First-principles data

Compound & Case & Functional & Remark & Result \\
\hline
indium zinc oxide (amorphous, 1 In per 3 Zn) & Zn atom (bonded to 4 O; 3.84 Å from the defect) at an O vacancy (charge 0; the missing O was bonded to 2 In and 2 Zn; nearest metals Zn at 1.6 Å, In at 2.0 Å, Zn at 2.2 Å, In at 2.6 Å and Zn at 2.7 Å) & LAK on r²SCAN geometries & such values missed their lab check; a learned potential made the glass; it may ionize in a larger cell & nuclear quadrupole coupling constant C_Q of ⁶⁷Zn 15.4 MHz \\
amorphous Ta2O5 surface bearing 4.7 OH groups per nm² & bis(ethylcyclopentadienyl)ruthenium adsorbed on a full inhibitor layer of acetic acid (bound by AcOH + OH* → C2H3O2* + H2O; 3.9 per nm²), less one molecule per cell,, 1.27 nm² cell, gas at 10 Pa & transition-state theory on r²SCAN+rVV10 & not checked against measurements; one patch of a glass that a learned potential made; the slab has a lower form; with estimated vibrations & log10 θ_eq of the intact molecule at 250 °C, neglecting reactions -1.6 \\